Computed values

At the r2SCAN+rVV10 level, a surface Si atom (bonded to 3 Si, and to O of the adsorbate; level with the adsorbate-free surface's top heavy atom) beside reacted hexafluoroacetylacetone (enol) (turned into C5H3F6O2 (with H from the slab, on Si)) on hydrogen-passivated Si(100)-2×1 surface with a single H on every dimer atom (adsorbed at an areal density of 0.85/nm²) (remark: other products may be lower) shows a lower end of the Si–Si bond-length range of 2.36 Å, a longest Si-Si bond distance of 2.40 Å and a Si–O bond length to the adsorbate of 1.68 Å.